| Formula | Symmetry | Theory | Result |
|---|---|---|---|
| B₄CrNb₅Ru₁₀ | P4/m, tetragonal | DFT (r2SCAN) | electron occupation of the 4d subshell per niobium atom 4.0; band center ε_4d − E_F of occupied Nb states -3.01 eV; electron occupation of the 3d subshell per chromium atom 4.9; band center ε_3d − E_F of occupied Cr states -2.22 eV; electron occupation of the 4d subshell per ruthenium atom 7.2; band center ε_4d − E_F of occupied Ru states -3.20 eV |
| ZnGa | P4/mmm | DFT (r2SCAN) | electron occupation of the 3d subshell per zinc atom 10; band center ε_3d − E_F of occupied Zn states -7.90 eV; electron occupation of the 4s subshell per gallium atom 1.4; band center ε_4s − E_F of occupied Ga states -6.18 eV; electron occupation of the 4p subshell per gallium atom 2.6; band center ε_4p − E_F of occupied Ga states -4.38 eV |